Relaxed structures from a DFT study of O on Sb's site at the Ga core of the 30° Shockley partial in GaSb (F-43m)

They can include metastable forms and reference structures, such as a clean host or a free molecule. Learned potentials proposed many of the starting structures, and made any amorphous part.

The defect in the dipole's cell (Ga288OSb287, charge -1), relaxed in r2SCAN:
576
Lattice="23.1983 -21.2788 1.0439 21.9976 21.2788 -0.9209 0 0 17.3492" pbc="T T T"
Sb 13.514 10.177 -0.372
Ga 31.074 11.081 -0.326
Sb 18.614 6.636 -0.191
Sb 26.141 6.621 -0.17
Ga 21.128 7.509 -0.161
Ga 28.629 7.518 -0.233
Sb 21.09 10.165 -0.174
Sb 28.592 10.168 -0.238
Ga 23.598 11.043 -0.174
Ga 16.04 11.057 -0.239
Sb 16.057 13.722 -0.207
Ga 26.09 14.588 -0.17
Sb 23.734 3.083 -0.074
Ga 18.688 3.982 -0.121
Ga 26.231 3.965 -0.094
Sb 23.59 13.701 -0.136
Ga 18.581 14.596 -0.139
Sb 26.114 17.244 -0.09
Sb 18.637 17.255 -0.052
Ga 21.162 18.148 -0.029
Sb 21.379 -0.447 0.078
Sb 29.119 -0.427 0.123
Ga 23.877 0.429 0.064
Ga 16.479 0.45 0.064
Ga 21.514 -3.099 0.201
Sb 14.031 -0.479 0.153
Ga 31.648 0.627 0.223
Ga 14.044 -3.141 0.303
Ga 29.118 -3.096 0.323
Sb 31.686 -7.525 0.452
Ga 11.612 -6.82 0.495
Sb 11.631 -4.207 0.505
Sb 9.078 -7.568 0.632
Ga 34.16 -6.48 0.622
Sb 34.117 -3.761 0.633
Ga 6.603 -3.131 0.768
Sb 6.642 -0.453 0.929
Ga 36.705 -2.997 0.954
Ga 4.2 0.476 1.041
Sb 44.561 -0.463 1.178
Ga 42.077 0.437 1.241
Sb 36.686 -0.337 1.329
Sb 4.557 3.117 1.302
Ga 7.116 3.983 1.375
Sb 7.174 6.642 1.483
Ga 37.291 4.047 1.599
Sb 37.339 6.692 1.64
Ga 9.714 7.489 1.7
Sb 12.366 3.043 1.835
Sb 34.776 3.295 1.796
Ga 32.355 7.597 1.787
Sb 32.341 10.231 1.816
Ga 12.251 11.089 1.768
O 32.535 0.314 1.901
Sb 14.815 6.634 1.873
Sb 29.883 6.676 1.929
Sb 17.31 10.177 1.943
Ga 27.344 11.042 1.945
Sb 10.367 -0.67 2
Ga 14.875 3.975 1.955
Sb 22.387 6.623 2.017
Ga 17.335 7.517 1.963
Ga 24.891 7.5 2.004
Sb 24.847 10.156 1.991
Ga 19.828 11.052 1.993
Sb 19.834 13.711 2.031
Sb 27.33 13.693 1.98
Ga 22.346 14.593 2.045
Sb 19.96 3.092 2.072
Sb 27.516 3.089 2.057
Ga 22.466 3.968 2.08
Ga 29.999 4.036 2.083
Sb 22.39 17.251 2.132
Ga 24.898 18.148 2.108
Sb 25.187 -0.449 2.222
Ga 20.131 0.444 2.248
Ga 27.693 0.423 2.194
Ga 22.746 -17.274 2.342
Sb 17.637 -0.445 2.293
Ga 12.741 0.436 2.265
Sb 20.244 -18.175 2.37
Sb 22.817 -14.619 2.425
Ga 25.327 -13.738 2.44
Ga 22.837 -6.638 2.446
Sb 22.788 -3.983 2.377
Ga 17.767 -3.098 2.398
Ga 25.294 -3.102 2.391
Ga 17.832 -13.709 2.483
Sb 17.849 -11.057 2.514
Sb 25.354 -11.082 2.476
Ga 20.347 -10.176 2.471
Ga 27.868 -10.211 2.529
Sb 27.861 -7.559 2.509
Sb 20.334 -7.521 2.457
Ga 15.32 -6.653 2.533
Sb 30.345 -4.077 2.522
Sb 15.282 -3.999 2.482
Ga 34.34 0.769 2.509
Ga 30.383 -6.715 2.598
Ga 10.337 -3.258 2.611
Sb 32.937 -11.112 2.701
Ga 12.851 -10.206 2.653
Sb 12.839 -7.565 2.689
Sb 35.463 -7.512 2.77
Ga 7.824 -6.708 2.822
Ga 32.776 -2.976 2.844
Sb 7.84 -4.066 2.883
Ga 37.988 -6.641 2.99
Ga 8.104 0.452 2.989
Sb 38.032 -3.977 3.07
Ga 40.577 -3.122 3.163
Sb 3.031 -0.462 3.214
Ga 0.551 0.448 3.278
Sb 40.754 -0.456 3.356
Ga 38.253 0.411 3.406
Ga 31.811 -0.708 3.472
Sb 8.431 3.065 3.531
Sb 38.507 3.086 3.711
Ga 36.102 7.564 3.828
Ga 11.002 3.879 3.927
Ga 33.479 4.202 3.942
Sb 10.995 6.567 3.903
Sb 33.583 6.803 3.96
Ga 13.517 7.497 4.016
Sb 13.514 10.175 3.969
Ga 31.094 11.066 4.016
Sb 31.22 2.86 4.079
Sb 18.606 6.63 4.148
Ga 28.644 7.534 4.112
Sb 28.597 10.183 4.108
Ga 16.035 11.065 4.098
Sb 16.047 13.734 4.128
Sb 29.132 -0.477 4.245
Sb 16.163 3.091 4.168
Ga 18.681 3.973 4.22
Ga 26.241 3.954 4.211
Sb 26.158 6.616 4.165
Ga 21.121 7.506 4.178
Sb 21.089 10.164 4.163
Ga 23.598 11.046 4.165
Sb 23.6 13.705 4.201
Ga 18.572 14.602 4.2
Ga 26.104 14.594 4.169
Sb 26.15 17.254 4.246
Sb 23.742 3.085 4.255
Sb 18.618 17.261 4.289
Ga 21.139 18.151 4.312
Sb 21.432 -0.447 4.404
Ga 16.314 0.447 4.432
Ga 23.928 0.433 4.379
Sb 23.982 -18.168 4.503
Ga 26.505 -17.27 4.523
Ga 21.526 -3.1 4.535
Sb 13.807 -0.473 4.547
Ga 18.995 -17.279 4.552
Sb 19.064 -14.62 4.632
Sb 26.582 -14.616 4.613
Ga 21.564 -13.731 4.601
Sb 21.589 -11.073 4.638
Ga 24.095 -10.191 4.641
Sb 24.087 -7.535 4.625
Ga 19.082 -6.64 4.627
Sb 19.032 -3.987 4.565
Sb 26.543 -4.01 4.588
Ga 14.016 -3.121 4.646
Ga 29.039 -3.12 4.614
Ga 29.108 -13.74 4.685
Sb 29.146 -11.081 4.712
Ga 16.602 -10.176 4.694
Sb 16.588 -7.527 4.687
Ga 26.599 -6.662 4.661
Sb 14.119 -11.08 4.785
Ga 31.674 -10.21 4.847
Sb 31.688 -7.545 4.803
Ga 11.548 -6.643 4.844
Ga 34.219 -6.65 4.932
Sb 11.526 -3.972 4.859
Sb 34.255 -3.995 4.887
Sb 9.072 -7.565 4.974
Ga 6.662 -3.142 5.1
Ga 34.643 0.635 5.069
Sb 6.906 -0.476 5.208
Ga 36.785 -3.088 5.254
Ga 4.401 0.448 5.332
Sb 44.447 -0.456 5.529
Sb 37.006 -0.436 5.588
Ga 41.949 0.443 5.588
Sb 4.585 3.105 5.629
Ga 7.13 3.973 5.695
Sb 7.185 6.635 5.809
Ga 37.276 4.033 5.884
Sb 34.801 3.163 5.97
Sb 37.338 6.679 5.972
Ga 9.72 7.484 6.035
Ga 12.258 11.07 6.126
Sb 12.328 3.025 6.193
Ga 30.025 3.95 6.167
Sb 14.802 6.618 6.219
Ga 32.354 7.586 6.166
Sb 32.341 10.221 6.18
Sb 32.575 -0.52 6.272
Ga 14.857 3.952 6.302
Sb 29.9 6.616 6.251
Ga 17.326 7.507 6.301
Ga 24.894 7.494 6.33
Sb 17.306 10.17 6.276
Sb 24.846 10.151 6.329
Ga 19.825 11.047 6.328
Ga 27.341 11.038 6.29
Sb 27.323 13.688 6.329
Ga 27.793 0.417 6.444
Sb 19.969 3.092 6.406
Sb 27.529 3.076 6.368
Ga 22.473 3.967 6.41
Sb 22.389 6.622 6.351
Sb 19.835 13.707 6.361
Ga 22.347 14.594 6.377
Ga 24.904 18.156 6.431
Sb 25.248 -0.452 6.528
Ga 20.155 0.442 6.544
Sb 22.396 17.252 6.456
Sb 17.668 -0.45 6.566
Sb 20.218 -18.174 6.708
Ga 22.73 -17.274 6.681
Sb 22.781 -3.984 6.722
Ga 17.768 -3.103 6.722
Ga 25.285 -3.106 6.727
Sb 22.81 -14.618 6.763
Ga 17.83 -13.718 6.815
Ga 25.322 -13.727 6.779
Sb 25.359 -11.071 6.813
Ga 20.343 -10.179 6.812
Sb 20.329 -7.524 6.801
Sb 27.884 -7.534 6.843
Ga 22.832 -6.641 6.787
Sb 15.285 -4.007 6.801
Sb 30.401 -3.984 6.817
Ga 12.583 0.422 6.769
Sb 17.845 -11.064 6.853
Ga 27.878 -10.192 6.868
Ga 15.325 -6.66 6.858
Ga 30.402 -6.638 6.935
Sb 32.942 -11.12 7.042
Ga 12.849 -10.218 6.953
Sb 12.842 -7.577 6.953
Ga 32.94 -3.051 6.956
Sb 35.474 -7.54 7.141
Ga 10.307 -3.254 7.139
Ga 7.817 -6.719 7.168
Ga 37.993 -6.646 7.344
Sb 7.815 -4.079 7.258
Sb 38.031 -3.979 7.445
Ga 40.569 -3.114 7.516
Sb 3.074 -0.451 7.468
Ga 0.588 0.452 7.54
Ga 7.936 0.477 7.496
Sb 10.295 -0.662 7.752
Sb 40.678 -0.444 7.755
Ga 38.165 0.482 7.858
Sb 8.392 3.087 7.888
Sb 38.464 3.136 8.051
Ga 33.633 3.959 8.242
Sb 10.985 6.573 8.248
Ga 36.095 7.557 8.163
Ga 10.979 3.89 8.279
Sb 33.622 6.633 8.275
Sb 13.518 10.167 8.321
Sb 31.167 3.083 8.423
Ga 13.513 7.492 8.363
Ga 28.647 7.484 8.426
Sb 28.599 10.143 8.437
Ga 16.041 11.054 8.437
Ga 31.075 11.071 8.353
Ga 31.409 0.43 8.505
Sb 16.184 3.089 8.506
Ga 26.249 3.939 8.535
Sb 18.613 6.637 8.485
Sb 26.153 6.6 8.495
Ga 21.127 7.508 8.514
Sb 21.086 10.165 8.502
Ga 23.595 11.042 8.502
Sb 16.061 13.719 8.466
Sb 23.586 13.702 8.541
Ga 18.584 14.597 8.534
Ga 26.085 14.591 8.508
Sb 23.747 3.074 8.585
Ga 18.691 3.982 8.553
Sb 26.108 17.247 8.588
Sb 18.641 17.256 8.618
Ga 21.162 18.153 8.644
Sb 28.931 -0.48 8.695
Sb 21.415 -0.449 8.734
Ga 23.932 0.421 8.688
Ga 16.484 0.451 8.743
Sb 23.991 -18.166 8.828
Ga 26.515 -17.27 8.846
Sb 14.035 -0.48 8.831
Ga 18.978 -17.277 8.894
Sb 26.589 -14.614 8.94
Ga 21.562 -13.731 8.94
Sb 19.016 -3.985 8.905
Sb 26.568 -3.998 8.912
Ga 21.513 -3.102 8.875
Ga 29.089 -3.128 8.943
Sb 19.059 -14.618 8.972
Ga 29.117 -13.744 9.015
Sb 21.594 -11.072 8.974
Sb 29.152 -11.079 9.047
Ga 16.588 -10.187 9.032
Ga 24.1 -10.187 8.978
Sb 16.57 -7.533 9.027
Sb 24.095 -7.531 8.961
Ga 26.606 -6.652 8.992
Ga 19.066 -6.641 8.966
Ga 14.044 -3.143 8.98
Sb 14.091 -11.069 9.122
Sb 31.69 -7.522 9.133
Ga 31.678 -10.195 9.179
Ga 11.611 -6.823 9.171
Sb 11.631 -4.209 9.182
Sb 34.234 -3.911 9.2
Sb 9.078 -7.576 9.311
Ga 34.209 -6.588 9.264
Ga 6.598 -3.127 9.443
Ga 36.771 -3.043 9.624
Sb 6.635 -0.45 9.601
Ga 4.191 0.478 9.71
Sb 44.551 -0.456 9.833
Ga 42.065 0.444 9.881
Sb 4.554 3.118 9.976
Sb 36.906 -0.39 10.058
Ga 7.114 3.984 10.05
Sb 7.173 6.645 10.158
Ga 37.296 4.051 10.276
Sb 37.344 6.691 10.315
Ga 9.713 7.493 10.378
Ga 32.368 7.55 10.444
Sb 12.368 3.042 10.51
Sb 34.817 3.206 10.472
Sb 32.343 10.195 10.485
Ga 12.253 11.093 10.461
Ga 29.978 3.948 10.642
Ga 14.877 3.976 10.635
Sb 14.815 6.636 10.559
Sb 29.899 6.613 10.593
Ga 17.335 7.518 10.639
Sb 17.308 10.179 10.622
Ga 27.346 11.03 10.612
Sb 10.365 -0.67 10.678
Sb 19.971 3.088 10.743
Sb 27.488 3.074 10.73
Ga 22.479 3.957 10.747
Sb 22.392 6.615 10.687
Ga 24.898 7.485 10.668
Sb 24.849 10.145 10.661
Ga 19.826 11.054 10.669
Sb 19.829 13.714 10.709
Sb 27.329 13.685 10.652
Ga 22.341 14.596 10.721
Sb 32.513 -0.437 10.835
Sb 22.384 17.255 10.809
Ga 24.891 18.153 10.784
Sb 25.169 -0.463 10.897
Ga 12.741 0.435 10.941
Ga 20.166 0.44 10.914
Ga 27.66 0.422 10.853
Sb 20.234 -18.17 11.035
Ga 22.741 -17.272 11.01
Sb 17.661 -0.446 10.964
Sb 22.819 -14.616 11.097
Ga 25.331 -13.73 11.113
Sb 25.362 -11.072 11.149
Ga 20.347 -10.178 11.145
Sb 20.332 -7.523 11.131
Ga 22.834 -6.642 11.12
Sb 22.787 -3.988 11.052
Ga 17.769 -3.1 11.074
Ga 25.295 -3.115 11.061
Ga 17.837 -13.711 11.158
Sb 17.849 -11.06 11.189
Ga 27.879 -10.192 11.202
Sb 27.878 -7.534 11.179
Ga 15.319 -6.659 11.207
Sb 15.284 -4.003 11.156
Sb 30.361 -3.99 11.176
Ga 12.848 -10.221 11.325
Ga 30.396 -6.647 11.272
Ga 10.335 -3.259 11.286
Ga 32.865 -3.046 11.276
Sb 32.939 -11.107 11.379
Sb 12.838 -7.577 11.362
Ga 34.8 0.702 11.355
Sb 35.469 -7.507 11.469
Ga 7.821 -6.707 11.493
Sb 7.836 -4.064 11.557
Ga 38.002 -6.656 11.673
Ga 8.099 0.453 11.663
Sb 38.055 -3.995 11.765
Ga 40.599 -3.13 11.847
Sb 3.021 -0.456 11.884
Ga 0.539 0.453 11.945
Sb 40.873 -0.474 12.056
Ga 38.412 0.401 12.139
Sb 8.43 3.066 12.205
Sb 38.524 3.09 12.388
Ga 36.11 7.562 12.507
Ga 11.002 3.879 12.6
Ga 33.631 4.175 12.636
Sb 10.996 6.568 12.577
Sb 33.59 6.783 12.636
Ga 13.513 7.509 12.701
Sb 13.507 10.193 12.665
Ga 31.094 11.06 12.675
Sb 16.169 3.088 12.841
Sb 31.219 3.095 12.827
Sb 18.61 6.627 12.821
Sb 26.157 6.612 12.841
Ga 21.124 7.502 12.848
Ga 28.65 7.507 12.768
Sb 21.09 10.161 12.835
Sb 28.603 10.162 12.771
Ga 23.599 11.042 12.834
Ga 16.035 11.065 12.781
Sb 16.043 13.732 12.82
Ga 26.103 14.594 12.838
Sb 23.742 3.079 12.936
Ga 18.688 3.97 12.892
Ga 26.237 3.952 12.902
Sb 23.599 13.703 12.872
Ga 18.569 14.598 12.884
Sb 26.147 17.255 12.917
Sb 18.614 17.256 12.984
Ga 21.136 18.15 12.996
Sb 28.858 -0.461 13.091
Sb 21.449 -0.448 13.09
Ga 16.324 0.443 13.1
Ga 23.951 0.429 13.082
Ga 31.327 0.422 13.078
Sb 23.977 -18.163 13.175
Ga 19.006 -17.273 13.231
Ga 26.503 -17.265 13.195
Sb 19.036 -3.987 13.24
Ga 21.533 -3.102 13.214
Sb 13.814 -0.474 13.218
Sb 19.075 -14.614 13.308
Sb 26.584 -14.608 13.287
Ga 21.574 -13.725 13.276
Sb 21.596 -11.067 13.311
Ga 24.103 -10.183 13.315
Sb 24.093 -7.527 13.299
Ga 26.605 -6.651 13.333
Ga 19.083 -6.64 13.302
Sb 26.561 -3.996 13.26
Ga 14.016 -3.123 13.318
Ga 29.072 -3.108 13.312
Ga 29.111 -13.729 13.359
Sb 29.152 -11.065 13.387
Ga 16.605 -10.178 13.369
Sb 16.588 -7.528 13.362
Sb 14.12 -11.082 13.46
Ga 31.679 -10.182 13.517
Sb 31.696 -7.505 13.47
Ga 11.548 -6.646 13.514
Sb 11.526 -3.975 13.531
Sb 34.225 -3.858 13.532
Sb 9.071 -7.569 13.64
Ga 34.209 -6.547 13.595
Ga 6.659 -3.14 13.773
Ga 36.801 -3.077 13.935
Sb 6.898 -0.474 13.88
Ga 34.893 0.693 13.873
Ga 4.392 0.452 14.005
Sb 44.48 -0.459 14.223
Sb 37.193 -0.459 14.331
Ga 41.997 0.446 14.303
Sb 4.582 3.109 14.302
Ga 7.129 3.977 14.367
Sb 7.186 6.641 14.482
Ga 37.337 4.065 14.58
Sb 34.869 3.214 14.733
Sb 37.362 6.704 14.654
Ga 9.722 7.492 14.705
Ga 32.352 7.6 14.831
Sb 32.337 10.232 14.843
Ga 12.239 11.133 14.804
Sb 12.329 3.024 14.865
Sb 14.806 6.615 14.891
Sb 29.888 6.648 14.942
Ga 14.858 3.948 14.973
Ga 29.955 3.99 14.974
Sb 22.389 6.621 15.024
Ga 17.329 7.505 14.974
Ga 24.892 7.497 15.007
Sb 17.309 10.167 14.953
Sb 24.846 10.152 14.999
Ga 19.828 11.044 15.003
Ga 27.343 11.036 14.951
Sb 19.837 13.703 15.04
Sb 27.324 13.686 14.994
Sb 19.968 3.091 15.081
Sb 27.485 3.079 15.09
Ga 22.473 3.966 15.092
Ga 22.349 14.59 15.051
Sb 22.399 17.249 15.134
Ga 24.907 18.154 15.106
Sb 17.667 -0.452 15.239
Ga 20.152 0.442 15.22
Sb 25.205 -0.448 15.295
Sb 32.795 -0.321 15.259
Ga 27.722 0.429 15.3
Sb 20.228 -18.167 15.389
Ga 22.738 -17.269 15.359
Sb 22.817 -14.611 15.439
Sb 22.792 -3.981 15.399
Ga 17.769 -3.105 15.396
Ga 25.3 -3.104 15.415
Ga 12.583 0.421 15.438
Ga 17.852 -13.701 15.492
Ga 25.328 -13.719 15.455
Sb 17.856 -11.05 15.53
Sb 25.366 -11.061 15.488
Ga 20.353 -10.17 15.486
Ga 27.884 -10.179 15.544
Sb 20.336 -7.516 15.476
Sb 27.891 -7.517 15.518
Ga 15.325 -6.659 15.532
Ga 22.839 -6.636 15.463
Sb 15.285 -4.006 15.475
Sb 30.394 -3.952 15.519
Ga 12.851 -10.214 15.626
Sb 12.842 -7.574 15.626
Ga 30.409 -6.618 15.607
Ga 32.897 -2.971 15.64
Sb 32.941 -11.108 15.709
Sb 35.435 -7.45 15.832
Ga 7.818 -6.719 15.835
Ga 10.307 -3.254 15.811
Sb 7.816 -4.08 15.928
Ga 37.979 -6.635 16.03
Sb 37.996 -3.973 16.146
Ga 40.548 -3.114 16.205
Sb 3.083 -0.453 16.151
Ga 0.602 0.452 16.235
Ga 7.934 0.477 16.168
Sb 10.293 -0.662 16.421
Sb 40.721 -0.45 16.468
Ga 38.216 0.465 16.619
Sb 8.391 3.088 16.56
Sb 38.491 3.129 16.745
Ga 36.114 7.589 16.84
Ga 10.979 3.89 16.949
Ga 33.636 4.086 16.933
Sb 10.985 6.575 16.918
Sb 33.625 6.728 16.957
Ga 13.511 7.498 17.027
Sb 16.183 3.087 17.177
Sb 31.18 3.213 17.189
Sb 23.995 -18.165 17.507
Ga 26.518 -17.269 17.522
Ga 18.996 -17.272 17.581
Sb 26.59 -14.613 17.616
Ga 21.57 -13.724 17.617
Sb 21.601 -11.065 17.65
Sb 24.107 -7.518 17.637
Ga 19.07 -6.635 17.641
Sb 19.017 -3.982 17.579
Sb 26.592 -3.971 17.601
Sb 19.068 -14.612 17.651
Ga 29.119 -13.742 17.689
Sb 29.152 -11.077 17.722
Ga 16.598 -10.172 17.707
Ga 24.107 -10.177 17.654
Sb 16.574 -7.522 17.702
Ga 26.62 -6.633 17.671
Sb 14.101 -11.044 17.798
Ga 31.68 -10.199 17.849
